First-principles data

trigonal WMo2 (P-3m1, #164) (+2.4% [0001] uniaxial strain, lateral dimensions fixed) was studied in DFT-PBEsol, where its lowest zone-center optical phonon frequency (negative if imaginary) equals 178.3 cm^-1.
tetragonal Rb2BaZnF6 (P4/mmm, #123) was studied in rSCAN (remark: doubtful), where its reciprocal of the direction-averaged inverse hole effective mass equals 0.960 m_0.
trigonal Hg2Zn2S3Se (P3m1, #156) was studied in DFT-PBEsol, where its Hill-averaged shear modulus GH equals 21.53 GPa, its Hill Young's modulus EH equals 58.08 GPa, its elastic constant C11 equals 89.87 GPa, its elastic constant C12 equals 49.61 GPa and its elastic constant C13 equals 45.34 GPa.
tetragonal MoH (P42/mmc, #131) was studied in PET-OMAD-S (machine-learned potential), where its V/N equals 9.3 Å³ per atom.
zinc-blende NbN (F-43m) was studied in DFT-PBE, where its density ρ equals 6.580 g/cm3, its mean nearest-neighbour (NN) spacing equals 2.062 Å, its lattice parameter a equals 4.761 Å and its shortest Nb–X distance (X any atom) equals 2.062 Å. When NbN (hexagonal) is measured, the density is 8.4 g/cm³.
hexagonal In2GaAlS6 (P-6m2, #187) was studied in DFT-r2SCAN, where its conduction-band effective mass equals 0.15 m_0.
Within PBE+U, Cr3ZnInO8 (P63mc) is found to have a magnetization M of 0.54 μ_B/atom.
Within revTPSS, La2YLuO6 (P3m1) (remark: doubtful) is found to have a reciprocal of the direction-averaged inverse hole effective mass of 3.711 m_0.
trigonal WCrS2Se2 (P3m1, #156) (-2% (0001) biaxial strain) was studied in PBE+D3(BJ), where its lowest zone-center optical phonon frequency (negative if imaginary) equals 32.76 cm^-1.
orthorhombic Zr2NbN3 (Immm, #71) was studied in rev-vdW-DF2, where its calculated electronic band gap equals 0.00 eV.
rhombohedral ScBiO3 (R3c, #161) was studied in WC (remark: doubtful), where its reciprocal of the direction-averaged inverse hole effective mass equals 2.377 m_0.
tetragonal LaPd2As2 (I4/mmm, #139) (+2% (001) biaxial strain, out-of-plane dimension fixed) was studied in PET-OMAD-S (machine-learned potential) (remark: without LO-TO splitting), where its highest optical phonon frequency at Γ equals 225 cm^-1.
Within GFN1-xTB (tight binding), monoclinic Al4NPAs2 (Cm, #8) is found to have an elastic-constant Debye temperature TD of 364.1 K.
BaZnFeH6 (F-43m) was studied in DFT-PBEsol, where its E_form equals -0.11 eV per atom.
trigonal Sn2SbI (P3m1, #156) was studied in DFT-PBE, where its V/N equals 41.1 Å³ per atom.
TaNb2C3 (P-3m1) was studied in DFT-PBE, where its V/N equals 11.2 Å³ per atom.